DFT results

## bare Cu(111), ordered monolayer of the carboxylic acid C13H10O2 (R-COOH → RCOO* + ½ H2, R = biphenyl-4-yl), 4.55 molecules per nm², 2 per cell
optB88-vdW on rev-vdW-DF2 geometries results
remark: this kind of calculation missed its lab check; such changes were mostly too negative; noisy by about 0.05 eV
change in work function after coating (Δφ): -1.31 eV